Calculated properties

When 99Ru Mössbauer spectroscopy of Hf3MgRu4 [#123] is calculated with r²SCAN, the average isomer shift relative to Ru metal is -0.17 mm/s.
We ran r²SCAN on 99Ru Mössbauer spectroscopy of MnRuV [#156] and found that its average isomer shift relative to Ru metal is 0.03 mm/s.
We ran r²SCAN on 99Ru Mössbauer spectroscopy of Ga6IrRu5 [#71] and found that its average isomer shift relative to Ru metal is -0.60 mm/s.
When 99Ru Mössbauer spectroscopy of HfRu6Zr5 [#71] is calculated with r²SCAN, the average isomer shift relative to Ru metal is -0.06 mm/s.